Calculated properties

Task: estimate the r2SCAN+rVV10 result for CuIn2Ga2Sb2PTe2 (I-4m2).
Answer: formation energy -0.2 eV per atom

Task: estimate the HSE result for Ag2MgSiSe4 (I-42m).
Answer: formation energy -0.6 eV per atom

Q: What does r²SCAN give for Mg1 Pd5 S1 (P4/mmm, tetragonal)?
A: The formation energy is -0.4 eV per atom.

Q: What does r²SCAN give for Al2 Hf3 Pd3 (P63/mcm, hexagonal)?
A: The formation energy is -0.7 eV per atom.

Q: What does r²SCAN give for Ca1 Fe1 H1 P1 (P4/nmm, tetragonal)?
A: The formation energy is -0.8 eV per atom.

Task: estimate the revTPSS result for Rh31 W1 (Pm-3m, cubic).
Answer: formation energy 0.0 eV per atom

Task: estimate the r²SCAN result for Fe5GeB2 (I4/mcm).
Answer: formation energy -0.2 eV per atom

Q: What does r²SCAN give for Cu1 Ge1 Np1 (P63/mmc, hexagonal)?
A: The formation energy is -0.5 eV per atom.